Computed values

formula	system	method	remark	ΔEB(Zn 2p3/2) relative to the substrate line [eV]
clean amorphous InGaZnO4	surface Zn atom (bonded to 3 O, and to Cl of the adsorbate; 0.8 Å below the adsorbate-free surface's top heavy atom; one of 2 alike) beside reacted Cl2 (split into Cl (on Zn) and Cl (on O and Zn)), adsorption density 0.86 nm⁻²	HSE06 ΔSCF on r²SCAN+rVV10 geometries	its lab check passed, but had no case like this; one small patch, and a learned potential made the glass; other products may be lower	0.84
hydroxylated wurtzite ZnO(0001) (5.6 bridging OH/nm²)	surface Zn atom (bonded to 4 O; 1.2 Å below the adsorbate-free surface's top heavy atom; one of 3 alike) beside the adsorbed product of the step O-H* + GaMe3 → O-GaMe2* + CH4, adsorption density 0.92 nm⁻²	HSE06 ΔSCF on r²SCAN+rVV10 geometries	its lab check passed, but had no case like this; the slab has an unscreened polarization field; the slab's own field lowers the top's lines by roughly 0.2 eV against the substrate's; the product may have lower forms	0.68